bare Ta(110), surface Ta atom (bonded to H and 10 Ta; level with the adsorbate-free surface's top heavy atom; one of 4 alike) beside reacted B2H6 (split into 2 × BH2 (on Ta) and 2 × H (on Ta)), coverage 0.81 per nm²; r2SCAN+rVV10 (remark: other products may be lower); Ta–H bond length 2.02 Å; shortest Ta-Ta bond distance 2.78 Å; longest Ta–Ta bond length 3.28 Å
interstitial H in amorphous Al-Sn-Zn oxide (Al:Sn:Zn = 1:2:4), mean over sites; r2SCAN (remark: a learned potential made the glass; not checked against measurements; in r2SCAN it would probably ionise first at some sites); E_a,min of a single metal-to-metal H hop, q = -1 0.70 eV
amorphous mixed oxide of indium, gallium and zinc in the atomic proportions 5:1:6, In atom (bonded to 6 O; 3.97 Å from the defect) at interstitial H (charge -1; as H on metal; nearest metals Zn at 1.7 Å, Zn at 1.9 Å, In at 2.3 Å, Zn at 2.5 Å and Zn at 3.1 Å); r2SCAN (remark: not checked against measurements; a learned potential made the glass; usually not the lowest form at this charge; includes a lasting rearrangement of the glass; without the cell's charged background, about 0.2 eV higher per unit of positive charge; with the core hole its sign may differ); In 1s binding energy shift without final-state effects, relative to the In average in the defect-free film 0.20 eV; initial-state contribution to the In 1s binding energy shift, referenced to the same atom with no defect present -0.24 eV
otherwise clean GaSb(110), reaction C2H5* + H* → C2H6(g) (recombinative desorption) at two top atoms that face each other across a trough (Ga-C2H5 and Sb-H), 1.58 nm² cell; rev-vdW-DF2//r2SCAN+rVV10 (remark: r2SCAN+rVV10 missed its lab check on barriers); activation energy 0.93 eV; E_a,rev (from adsorbed products) 1.91 eV